compound; symmetry; system; functional; remark; formation energy [eV]
beryllium cadmium zinc telluride (BeCd2Zn5Te8); R3m; neutral tellurium-on-cadmium antisite (Te_Cd) (site 2 of 2), 48-atom simulation cell, with respect to the elemental phases; DFT-PBEsol; -; 2.6
CdZn3S2Te2; Pm; neutral vacant sulfur site (Va_S) (next to 2 Cd and 2 Zn), 32-atom simulation cell, with respect to the elemental phases; DFT-PBEsol; -; 2.7
intermetallic RhCo2; Fd-3m; neutral vacant rhodium site (Va_Rh), 24-atom supercell, Co-rich conditions; MACE-MPA-0 (machine-learned potential); -; 2.5
Ru4Rh3; P63/m; neutral Ru vacancy (next to 5 Rh and 7 Ru), 28-atom cell, Ru-rich; SevenNet-0 (machine-learned potential); -; 1.6
Ti2NbC2N; I4mm; neutral vacant titanium site (Va_Ti) (next to 5 C and 1 N), 30-atom simulation cell, with respect to the elemental phases; BEEF-vdW; doubtful: it includes the strain energy of another functional's geometry; 5.8
intermetallic YSc2Al; P4/mmm; neutral vacant aluminum site (Va_Al), 32-atom simulation cell, with respect to the elemental phases; DFT-r2SCAN; -; 3.4
tantalum aluminum carbide (Ta2AlC); R3m; neutral hydrogen interstitial (H_i), 28-atom simulation cell, with respect to the elemental phases; DFT-PBEsol; -; 0.0
BaLaPt8B2; P6/mmm; neutral C interstitial, 36-atom cell, from the pure elements; DFT-HSE06; doubtful: it includes the strain energy of another functional's geometry; 3.1
K2BeGeTe4; I-4; neutral vacant tellurium site (Va_Te), 32-atom simulation cell, with respect to the elemental phases; vdW-DF-cx; doubtful: it includes the strain energy of another functional's geometry; 1.1
intermetallic MgCoZn12; C2/m; neutral vacant zinc site (Va_Zn) (site 2 of 4), 28-atom simulation cell, with respect to the elemental phases; DFT-r2SCAN; -; 0.4
ordered CdSe0.625Te0.375; Pm; neutral tellurium-on-selenium antisite (Te_Se) (site 2 of 5), 32-atom simulation cell, with respect to the elemental phases; PET-OMAD-S+D3(BJ) (machine-learned potential); -; 0.4
Sn3Ge8Si; Cm; neutral Ge vacancy (site 8 of 8), 36-atom cell, from the pure elements; GAM; doubtful: it includes the strain energy of another functional's geometry; 0.6